First-principles data

ordered Ga<sub>0.5</sub>Al<sub>0.5</sub>As<sub>0.5</sub>Sb<sub>0.5</sub> [P3m1, trigonal], germanium on the antimony site (next to 4 Ga), 1 in 9
functional: r2SCAN meta-GGA
calculated E<sub>gap</sub> (HOMO-LUMO): 0.000 eV

A15 V<sub>3</sub>As [Pm-3n, cubic]
functional: HSE06 hybrid DFT
calculated E<sub>gap</sub> (HOMO-LUMO): 0.000 eV

SeS [P1], Cl substituting for Se (site 1 of 3), 1 in 12
functional: GW (G0W0 from r2SCAN)
calculated E<sub>gap</sub> (HOMO-LUMO): 1.259 eV

In<sub>2</sub>ScNaCl<sub>6</sub> [R3, rhombohedral], tellurium on the chlorine site (next to 1 Na and 1 Sc), 1 in 18
functional: HSE06 hybrid DFT
calculated E<sub>gap</sub> (HOMO-LUMO): 0.000 eV